Relaxed structures from a DFT study of these cases:
- an O vacancy with 2 N in place of 2 O beside it near the interface of amorphous ZrO2 on amorphous Al2O3
- an O vacancy near the interface of amorphous ZrO2 on amorphous Al2O3

They can include metastable forms and reference structures, such as a clean host or a free molecule. Learned potentials proposed many of the starting structures, and made any amorphous part.

A periodic cell (Al52N2O155Zr40, charge -1, net moment 1 μB), relaxed in r2SCAN:
249
Lattice="11 0 0 0 11 0 0 0 23.5601" pbc="T T T"
O 0.687 4.498 0.114
Zr 0.008 6.543 0.147
Al 3.272 7.119 0.052
Zr 4.605 2.256 0.419
Zr 1.091 9.451 0.361
O 9.587 3.089 0.495
O 3.711 5.391 0.526
O 7.062 7.223 0.527
O 2.287 0.142 0.553
Zr 8.107 1.784 0.807
O 10.073 8.267 1.04
Zr 4.461 9.979 1.011
Zr 8.021 8.89 1.062
O 1.65 7.53 1.246
O 4.36 7.758 1.387
O 8.573 10.925 1.411
O 0.821 1.926 1.648
O 7.42 4.954 1.602
O 6.291 9.799 1.735
Zr 5.333 5.786 1.867
O 4.341 1.064 1.979
O 4.983 3.665 2.004
Zr 10.977 3.798 2.144
O 10.221 5.847 2.095
O 0.755 9.767 2.376
O 6.948 1.617 2.579
O 3.316 9.862 2.669
Zr 2.053 0.581 2.753
O 1.604 4.302 3.038
Zr 10.622 8.012 3.048
O 8.482 8.92 3.114
Zr 2.938 7.914 3.201
O 3.911 6.13 3.347
Zr 8.244 5.299 3.431
O 6.618 6.675 3.377
Zr 7.392 10.775 3.417
Zr 5.164 2.389 3.595
O 9.469 3.558 3.557
O 1.237 6.997 3.893
O 3.257 1.614 4.077
O 9.042 0.664 4.229
O 6.918 3.888 4.239
O 9.372 6.917 4.377
O 6.064 9.565 4.443
O 0.955 0.698 4.454
Zr 2.623 4.995 4.585
O 4.375 3.913 4.709
Zr 7.446 7.926 4.88
O 10.914 8.922 4.943
Zr 8.354 2.457 5.031
O 6.476 1.413 5.134
O 3.398 8.424 5.074
O 1.77 3.392 5.605
Zr 10.393 10.777 5.564
O 7.519 5.932 5.695
O 8.498 9.568 5.702
Zr 2.315 1.409 5.952
Zr 5.771 4.789 6.017
Zr 10.902 7.103 6.041
Zr 4.734 9.457 6.107
O 4.128 0.438 6.23
O 10.206 5.096 6.242
O 1.615 5.913 6.185
O 10.029 1.886 6.296
O 4.167 5.978 6.445
O 6.449 8.281 6.633
O 7.729 3.381 6.736
O 1.277 10.858 6.769
O 4.867 3.285 7.22
Zr 0.757 4.105 7.228
Zr 5.765 1.428 7.406
Zr 8.514 5.17 7.525
O 1.04 8.07 7.48
O 9.41 7.211 7.566
Zr 7.768 9.653 7.595
O 9.919 10.406 7.644
O 7.782 0.759 7.674
Zr 2.855 6.92 7.728
O 5.791 10.368 7.837
O 1.662 2.334 7.896
O 3.659 8.809 7.889
O 6.451 5.28 7.993
Zr 9.537 1.595 8.286
O 10.044 3.691 8.412
Zr 0.794 9.893 8.476
O 1.524 5.446 8.567
O 4.031 1.025 8.833
Zr 5.152 4.2 9.098
O 6.235 2.39 9.199
O 4.094 6.034 9.409
O 8.314 8.927 9.413
O 0.046 0.782 9.508
Zr 4.331 10.061 9.498
O 8.678 5.548 9.554
Zr 9.668 7.387 9.73
Zr 2.349 1.81 9.785
O 5.667 8.472 9.836
O 3.261 3.67 9.856
O 2.243 10.45 9.852
O 0.067 8.808 10.091
O 8.954 2.215 10.178
O 2.284 7.455 10.209
Zr 2.138 5.393 10.518
O 0.842 3.756 10.646
O 5.947 10.846 10.624
Zr 9.684 4.056 10.663
Zr 4.575 7.279 11.048
Zr 5.847 1.801 11.111
O 5.804 4.05 11.098
O 10.71 6.127 11.1
Zr 7.177 9.232 11.115
O 3.909 1.588 11.443
Zr 10.226 0.867 11.471
O 3.778 9.117 11.464
O 8.443 10.944 11.508
Zr 1.652 9.005 11.582
O 1.45 1.492 11.713
N 6.47 6.96 11.985
Al 6.715 5.115 12.134
O 8.403 4.547 12.173
O 3.313 5.981 12.187
O 0.085 10.158 12.311
O 10.29 2.715 12.358
Al 0.983 3.183 12.368
Al 2.901 1.272 12.903
O 6.788 1.611 12.87
Al 10.83 6.337 12.872
O 1.2 7.499 13.013
O 0.775 4.838 13.172
Al 8.008 0.195 13.293
N 7.429 9.339 13.25
Al 7.591 7.485 13.371
O 2.22 10.542 13.387
O 2.326 2.942 13.539
O 9.154 6.482 13.673
O 9.694 0.638 13.786
Al 2.781 6.631 13.797
O 4.384 0.688 13.883
O 6.651 4.805 13.912
Al 8.422 4.587 14.116
Al 0.357 10.709 14.052
O 3.549 8.235 14.182
Al 5.882 1.48 14.425
Al 3.632 10.078 14.445
O 8.58 2.982 14.662
O 4.42 5.915 14.669
Al 1.555 4.11 14.829
O 7.109 0.321 14.952
O 0.789 1.257 14.981
Al 10.066 2.147 14.97
O 6.745 7.459 15.031
Al 6.878 9.55 15.03
Al 5.479 4.649 15.223
O 1.991 5.856 15.248
Al 4.848 7.571 15.257
O 10.863 3.886 15.448
O 10.844 9.66 15.379
O 5.383 2.852 15.469
O 5.146 9.49 15.534
O 3.021 10.834 15.943
O 8.401 5.35 15.986
O 8.27 9.123 16.048
Al 2.115 1.36 16.181
O 2.408 3.196 16.152
Al 8.246 7.296 16.219
O 10.031 7.091 16.429
O 9.669 1.234 16.48
Al 10.27 5.192 16.584
Al 9.33 10.457 16.573
Al 0.078 8.49 16.673
O 4.274 7.346 16.919
O 5.848 4.883 17.031
Al 2.282 6.264 16.995
Al 4.332 10.354 17.162
Al 5.522 2.46 17.274
O 1.631 7.929 17.34
O 5.263 0.793 17.418
Al 7.645 4.673 17.497
O 0.737 5.493 17.535
O 7.255 2.874 17.572
Al 8.546 1.702 17.724
O 7.312 7.156 17.743
O 10.399 9.738 17.814
O 8.053 0.025 17.861
O 2.397 1.545 17.909
Al 2.509 3.383 17.948
O 9.571 4.38 18.083
O 3.176 5.171 18.09
Al 5.579 7.655 18.05
O 5.536 9.387 18.211
O 2.972 10.083 18.381
O 4.39 3.162 18.56
Al 4.891 4.98 18.608
Al 2.129 8.669 18.867
Al 6.909 10.248 18.903
O 1.138 3.543 19.134
Al 0.139 5.048 19.199
O 9.143 2.072 19.326
O 7.604 5.115 19.252
Al 2.654 0.515 19.421
O 5.275 6.576 19.38
Al 10.684 10.381 19.43
Al 7.988 6.949 19.481
O 9.718 6.865 19.666
O 7.649 8.848 19.717
O 0.84 0.628 19.766
Al 8.796 3.84 19.765
O 0.681 8.99 19.849
O 3.042 7.921 20.149
O 1.113 6.242 20.15
O 6.677 0.426 20.28
O 2.728 2.004 20.447
Al 0.969 2.306 20.381
O 5.338 4.42 20.439
Al 3.963 3.211 20.544
Al 0.001 7.553 20.593
O 9.429 10.783 20.575
Al 8.246 1.281 20.701
O 10.232 4.259 20.729
O 3.719 10.637 20.749
Al 2.682 6.304 20.979
O 7.822 3.043 21.056
Al 5.685 6.069 21.178
O 7.231 6.951 21.188
O 2.967 4.52 21.322
Al 5.242 0.295 21.433
Al 7.209 8.691 21.413
Al 3.931 8.887 21.373
O 5.036 2.221 21.58
O 5.626 9.363 21.713
Al 6.35 3.455 21.831
O 4.295 6.946 21.935
O 0.403 2.401 22.082
O 0.04 8.068 22.299
Al 9.481 10.619 22.324
O 8.418 1.002 22.482
Al 10.301 3.848 22.53
O 6.339 5.059 22.602
O 1.922 6.34 22.632
O 8.365 9.279 22.601
O 9.368 5.495 22.938
O 3.073 8.918 23.024
Al 2.454 4.536 23.088
O 0.015 10.951 23.078
O 5.07 0.362 23.212
O 2.719 2.765 23.421
Al 1.228 1.522 23.477
O 6.551 2.699 23.497
Al 7.709 5.681 23.532

A periodic cell (Al52N2O155Zr40, charge +3, net moment 1 μB), relaxed in r2SCAN:
249
Lattice="11 0 0 0 11 0 0 0 23.5601" pbc="T T T"
O 6.538 2.688 -0.002
O 7.088 7.58 0.043
O 0.634 4.535 0.125
Zr 10.941 6.585 0.117
Al 3.19 7.143 0.11
Zr 4.56 2.252 0.437
Zr 1.081 9.484 0.391
O 9.552 3.164 0.536
O 2.28 0.169 0.603
O 3.606 5.412 0.584
Zr 8.123 1.816 0.843
O 10.086 8.318 1.043
Zr 8.087 9.038 1.082
Zr 4.486 9.961 1.095
O 1.619 7.549 1.292
O 7.361 5.288 1.426
O 4.351 7.745 1.424
O 8.61 10.973 1.471
O 0.798 1.941 1.653
O 6.313 9.835 1.829
Zr 5.24 5.744 1.868
O 4.322 1.067 2.019
O 4.964 3.668 2.012
Zr 0.006 3.814 2.121
O 10.165 5.892 2.079
O 0.738 9.811 2.411
O 6.967 1.619 2.642
O 3.313 9.848 2.745
Zr 2.059 0.593 2.755
Zr 10.617 8.046 3.05
O 1.619 4.326 3.059
O 8.517 8.946 3.146
Zr 8.274 5.379 3.23
Zr 2.929 7.912 3.279
O 3.91 6.127 3.403
O 6.633 6.716 3.383
O 9.471 3.627 3.504
Zr 7.414 10.771 3.531
Zr 5.175 2.361 3.582
O 1.198 7.053 3.958
O 3.278 1.595 4.111
O 9.082 0.763 4.203
O 6.953 3.967 4.174
O 9.348 6.907 4.378
O 0.978 0.717 4.483
O 6.027 9.503 4.49
Zr 2.674 4.939 4.602
O 4.418 3.862 4.741
Zr 7.455 7.903 4.876
Zr 8.368 2.562 4.963
O 10.848 8.94 4.99
O 6.497 1.434 5.154
O 3.378 8.326 5.213
Zr 10.385 10.824 5.505
O 1.808 3.327 5.612
O 8.403 9.722 5.642
O 7.448 6.001 5.815
Zr 2.373 1.351 5.959
Zr 5.818 4.712 6.035
Zr 10.914 7.105 6.022
Zr 4.784 9.351 6.146
O 4.213 0.319 6.163
O 1.593 5.84 6.164
O 10.051 1.956 6.299
O 10.155 5.144 6.265
O 4.183 5.899 6.436
O 7.702 3.446 6.681
O 6.53 8.276 6.709
O 1.329 10.81 6.765
Zr 0.692 4.056 7.114
Zr 5.777 1.357 7.269
O 4.893 3.202 7.265
Zr 8.462 5.291 7.517
O 1.125 8.013 7.462
O 9.395 7.333 7.615
Zr 7.834 9.624 7.607
O 9.928 10.406 7.589
O 7.8 0.748 7.652
Zr 2.889 6.806 7.681
O 1.52 2.291 7.887
O 5.827 10.329 7.925
O 6.444 5.182 8.101
O 3.863 8.622 8.127
Zr 9.529 1.565 8.232
O 9.954 3.678 8.38
Zr 0.764 9.81 8.386
O 1.558 5.293 8.537
O 3.889 0.978 8.603
O 6.171 2.13 9.227
Zr 5.198 4.044 9.18
O 4.054 5.885 9.352
O 10.969 0.674 9.523
Zr 4.312 10.19 9.452
O 8.709 5.607 9.58
O 8.331 9.09 9.581
Zr 2.303 1.752 9.658
O 2.202 10.423 9.748
Zr 9.581 7.46 9.944
O 3.275 3.543 9.999
O 0.124 8.765 10.098
O 8.999 2.142 10.238
O 2.272 7.339 10.242
Zr 9.768 4.096 10.414
Zr 2.077 5.252 10.47
O 0.808 3.498 10.557
O 6.061 10.53 10.623
Zr 4.358 7.201 10.897
O 10.958 5.909 10.953
O 6.229 7.755 10.989
Zr 6.087 1.472 11.071
O 6.002 3.883 11.06
O 4.084 1.23 11.261
O 3.765 9.109 11.257
Zr 10.268 0.833 11.408
Zr 1.668 8.991 11.49
Zr 7.491 9.177 11.469
O 1.531 1.347 11.617
N 9.037 7.648 11.948
O 8.209 0.315 12.125
O 8.642 4.197 12.143
O 3.478 5.974 12.198
Al 1.165 3.01 12.28
O 0.01 10.203 12.343
Al 6.944 3.989 12.495
Al 3.008 1.109 12.732
O 10.509 2.506 12.662
Al 0.054 6.279 12.728
O 1.357 7.479 12.943
N 8.201 7.735 12.94
O 6.574 2.274 13.008
O 0.986 4.689 12.985
O 2.268 10.455 13.336
O 2.469 2.754 13.474
Al 9.712 3.938 13.637
O 4.408 0.629 13.811
Al 8.186 1.125 13.757
O 9.75 5.76 13.844
Al 3.012 6.682 13.824
O 6.776 4.995 13.892
Al 0.514 10.594 14.058
O 3.779 8.313 14.156
Al 8.01 6.272 14.279
O 9.693 0.34 14.393
Al 5.619 1.694 14.437
O 8.768 2.676 14.456
Al 3.708 10.07 14.47
Al 1.7 4.045 14.724
O 4.543 6.079 14.718
O 6.966 0.688 14.951
O 0.866 1.123 15.083
O 2.087 5.799 15.147
Al 10.288 2.003 15.242
O 10.876 3.782 15.198
Al 5.601 4.847 15.278
O 6.883 7.329 15.258
Al 5.069 7.729 15.349
O 0.054 9.458 15.323
O 5.262 3.078 15.448
O 5.267 9.603 15.712
O 8.389 5.283 15.936
O 2.989 10.754 15.933
O 8.155 9.573 16.044
O 2.375 3.144 16.127
Al 9.683 10.511 16.092
Al 2.204 1.318 16.218
Al 6.678 10.624 16.343
Al 10.122 5.315 16.494
O 9.795 7.259 16.467
Al 8.099 7.864 16.465
O 9.702 1.255 16.726
Al 0.072 8.449 16.759
Al 2.256 6.244 16.926
O 5.265 0.797 16.964
O 4.3 7.525 16.96
O 5.899 5.008 17.061
Al 5.496 2.521 17.196
Al 4.199 10.321 17.224
O 7.233 2.878 17.43
O 0.647 5.545 17.351
O 1.629 7.897 17.361
Al 7.672 4.672 17.461
O 10.351 9.846 17.672
Al 8.431 1.663 17.821
O 7.587 0.127 17.921
O 2.537 1.52 17.92
Al 2.568 3.372 17.929
O 7.246 7.452 17.923
O 9.557 4.415 18.029
O 3.176 5.173 17.997
Al 5.49 7.789 18.205
O 5.509 9.559 18.372
O 2.894 10.097 18.439
O 4.427 3.169 18.467
Al 4.895 5.005 18.6
Al 2.071 8.656 18.903
O 1.139 3.58 19.018
Al 0.117 5.075 19.089
O 7.569 5.155 19.193
Al 6.923 10.205 19.283
Al 10.633 10.464 19.324
O 8.989 2.158 19.368
O 5.187 6.604 19.437
Al 2.595 0.543 19.501
O 9.667 6.853 19.645
Al 7.931 6.978 19.583
O 0.776 0.721 19.715
Al 8.759 3.929 19.792
O 0.561 9.024 19.756
O 1.091 6.293 20.048
O 7.579 8.792 20.057
O 2.971 7.988 20.219
O 2.664 2.08 20.442
Al 0.891 2.422 20.359
O 5.281 4.407 20.416
O 6.631 0.525 20.457
O 9.351 10.864 20.459
Al 10.939 7.578 20.558
Al 3.899 3.255 20.656
O 10.278 4.233 20.672
Al 8.196 1.405 20.795
O 3.671 10.683 20.813
Al 2.601 6.356 21.005
O 7.816 3.192 21.164
Al 5.544 6.042 21.202
O 2.903 4.576 21.348
O 7.204 6.758 21.274
Al 5.194 0.293 21.538
Al 3.881 8.911 21.453
O 4.961 2.268 21.69
Al 7.143 8.5 21.823
O 5.576 9.362 21.792
Al 6.304 3.478 21.929
O 4.215 6.972 21.976
O 0.37 2.446 22.089
Al 9.543 10.688 22.214
O 10.989 8.088 22.258
O 8.544 1.105 22.51
Al 10.246 3.874 22.53
O 1.845 6.378 22.645
O 8.421 9.438 22.634
O 6.114 5.071 22.687
O 9.323 5.54 22.863
O 0.077 10.972 22.995
Al 2.387 4.561 23.113
O 3.03 8.941 23.092
O 5.059 0.361 23.294
Al 7.6 5.902 23.253
O 2.683 2.79 23.43
Al 1.207 1.535 23.465

A periodic cell (Al52N2O155Zr40, charge +6), relaxed in r2SCAN:
249
Lattice="11 0 0 0 11 0 0 0 23.5601" pbc="T T T"
O 6.516 2.658 0.018
O 0.608 4.503 0.119
Zr 10.913 6.551 0.098
Al 3.173 7.117 0.1
O 7.032 7.542 0.055
Zr 1.063 9.448 0.343
Zr 4.535 2.219 0.425
O 9.53 3.136 0.524
O 2.268 0.138 0.598
O 3.585 5.392 0.589
Zr 8.105 1.784 0.828
O 10.059 8.299 1.007
Zr 8.051 8.992 1.048
Zr 4.461 9.941 1.081
O 1.585 7.525 1.322
O 7.338 5.255 1.406
O 4.309 7.733 1.427
O 8.56 10.94 1.485
O 0.76 1.902 1.639
Zr 5.223 5.729 1.836
O 6.291 9.806 1.801
O 4.337 1.04 2.023
O 4.932 3.656 2.008
Zr 10.963 3.769 2.082
O 10.127 5.871 2.062
O 0.729 9.776 2.397
Zr 2.024 0.561 2.726
O 6.983 1.633 2.683
O 3.308 9.836 2.764
O 1.602 4.308 2.985
Zr 10.589 8.047 2.987
O 8.508 8.907 3.122
Zr 8.258 5.359 3.185
Zr 2.885 7.904 3.229
O 6.615 6.708 3.349
O 3.885 6.132 3.401
O 9.429 3.61 3.486
Zr 7.402 10.745 3.461
Zr 5.146 2.372 3.56
O 1.143 6.997 3.97
O 3.221 1.629 4.067
O 6.885 3.939 4.149
O 9.067 0.738 4.166
O 9.347 6.893 4.36
O 5.996 9.495 4.423
O 0.937 0.716 4.463
Zr 2.593 4.95 4.514
O 4.343 3.876 4.748
Zr 7.43 7.871 4.823
Zr 8.314 2.519 4.891
O 10.843 8.953 4.959
O 6.451 1.437 5.189
O 3.305 8.298 5.213
Zr 10.351 10.831 5.487
O 1.699 3.378 5.574
O 8.353 9.744 5.612
O 7.429 5.95 5.737
Zr 2.328 1.405 5.882
Zr 10.931 7.112 5.88
Zr 5.793 4.673 5.984
Zr 4.738 9.392 6.026
O 4.156 0.369 6.168
O 1.653 5.918 6.197
O 9.984 1.892 6.286
O 10.211 5.188 6.281
O 4.258 5.928 6.57
O 6.457 8.255 6.629
O 7.694 3.427 6.65
O 1.347 10.812 6.741
Zr 0.739 4.113 7.156
Zr 5.771 1.357 7.259
O 4.905 3.236 7.28
Zr 8.438 5.254 7.403
O 9.194 7.441 7.36
Zr 7.818 9.549 7.518
O 9.917 10.373 7.606
O 7.753 0.678 7.723
Zr 2.94 6.832 7.665
O 0.699 7.921 7.776
O 1.617 2.352 7.871
O 5.775 10.271 7.854
O 3.623 8.745 7.991
O 6.499 5.22 8.112
Zr 9.473 1.569 8.209
O 9.98 3.666 8.349
Zr 0.811 9.953 8.395
O 1.568 5.403 8.59
O 3.965 1.027 8.659
O 6.223 2.236 9.199
Zr 5.231 4.13 9.15
Zr 10.06 7.469 9.26
Zr 4.252 10.171 9.341
O 8.925 5.757 9.402
O 0.013 0.747 9.453
O 4.159 6.049 9.468
O 8.419 8.851 9.589
Zr 2.378 1.842 9.654
O 2.226 10.5 9.803
O 3.296 3.658 9.97
O 9.049 2.196 10.239
O 0.091 8.925 10.2
Zr 9.782 4.181 10.369
O 2.304 7.415 10.362
Zr 2.131 5.355 10.505
O 6.074 10.592 10.472
O 0.809 3.66 10.597
Zr 6.017 1.606 11.026
O 10.867 6.139 11.01
O 6.005 3.881 11.091
Zr 4.455 7.244 11.109
O 3.871 9.16 11.205
Zr 7.441 9.425 11.207
O 4.078 1.364 11.287
Zr 10.331 0.872 11.361
O 6.359 7.843 11.525
Zr 1.708 9.057 11.536
O 1.557 1.43 11.581
O 8.263 0.272 12.072
O 8.664 4.224 12.097
O 3.452 5.956 12.249
Al 1.149 3.06 12.278
O 0.06 10.273 12.37
Al 6.987 3.95 12.515
O 10.525 2.47 12.645
Al 3.009 1.176 12.752
Al 0.063 6.333 12.8
O 6.625 2.227 12.982
O 1.39 7.496 13.017
O 0.756 4.678 13.059
N 9.61 8.305 13.173
N 8.611 8.753 13.233
O 2.304 10.487 13.308
O 2.446 2.844 13.471
Al 9.815 3.964 13.572
Al 8.216 1.139 13.728
O 4.421 0.656 13.787
O 9.585 5.845 13.774
Al 2.997 6.698 13.876
O 6.718 4.851 13.971
O 3.841 8.31 14.063
Al 0.548 10.644 14.086
O 9.704 0.353 14.4
Al 5.654 1.669 14.442
O 8.808 2.714 14.39
Al 3.768 10.072 14.438
Al 7.974 5.929 14.555
O 4.557 6.08 14.716
Al 1.678 4.022 14.794
O 7.014 0.691 14.944
O 0.884 1.158 15.085
O 7.033 7.307 15.133
O 2.083 5.77 15.164
Al 10.277 2.023 15.256
O 10.854 3.818 15.256
Al 5.469 4.758 15.323
Al 5.133 7.73 15.293
O 0.068 9.464 15.309
O 5.207 3.004 15.477
O 5.323 9.587 15.616
O 3.01 10.719 15.902
O 8.428 5.12 16.035
O 8.184 9.56 16.006
Al 9.697 10.523 16.107
Al 2.226 1.284 16.238
O 2.377 3.12 16.158
Al 6.7 10.608 16.333
O 9.825 7.199 16.426
Al 8.158 7.868 16.454
Al 10.146 5.216 16.598
O 9.708 1.265 16.734
Al 0.085 8.424 16.739
O 5.274 0.729 16.946
O 4.372 7.559 16.905
Al 2.226 6.196 16.959
O 5.891 4.982 17.061
Al 5.474 2.439 17.23
Al 4.209 10.243 17.203
O 1.64 7.861 17.34
O 0.656 5.491 17.417
O 7.205 2.821 17.463
Al 7.634 4.595 17.53
O 10.353 9.813 17.657
Al 8.439 1.636 17.849
O 7.619 0.087 17.907
O 2.553 1.48 17.931
O 7.28 7.395 17.873
Al 2.573 3.334 17.962
O 3.189 5.154 18.003
O 9.562 4.358 18.107
Al 5.532 7.76 18.184
O 5.548 9.53 18.318
O 2.907 10.049 18.417
O 4.421 3.135 18.474
Al 4.895 4.975 18.621
Al 2.075 8.616 18.894
O 1.15 3.534 19.058
Al 0.12 5.018 19.161
O 7.548 5.111 19.229
Al 6.932 10.179 19.269
Al 10.631 10.422 19.321
O 8.986 2.125 19.399
O 5.221 6.587 19.425
Al 2.607 0.489 19.497
Al 7.917 6.938 19.586
O 0.784 0.666 19.71
O 9.65 6.836 19.652
O 0.562 8.983 19.735
Al 8.757 3.896 19.833
O 7.526 8.735 20.035
O 1.076 6.262 20.072
O 2.973 7.938 20.204
O 6.619 0.49 20.445
Al 0.908 2.349 20.371
O 5.253 4.386 20.417
O 9.333 10.809 20.444
O 2.674 2.021 20.455
Al 10.929 7.556 20.555
Al 3.881 3.224 20.679
O 10.264 4.232 20.704
Al 8.178 1.368 20.807
O 3.668 10.632 20.797
Al 2.587 6.322 21.016
O 7.813 3.158 21.198
Al 5.529 6.013 21.204
O 7.202 6.715 21.298
O 2.882 4.542 21.362
Al 3.87 8.871 21.442
Al 5.183 0.254 21.529
O 4.957 2.24 21.697
Al 7.112 8.465 21.808
O 5.558 9.331 21.804
Al 6.292 3.447 21.944
O 4.199 6.942 21.978
O 0.351 2.407 22.082
Al 9.53 10.634 22.196
O 0 8.083 22.255
O 8.524 1.044 22.514
Al 10.232 3.842 22.522
O 8.405 9.382 22.616
O 6.079 5.037 22.694
O 1.825 6.352 22.658
O 9.305 5.521 22.864
O 0.058 10.943 22.987
Al 2.366 4.531 23.121
O 3.002 8.909 23.081
Al 7.575 5.881 23.219
O 5.027 0.333 23.283
O 2.657 2.76 23.437
Al 1.188 1.503 23.451
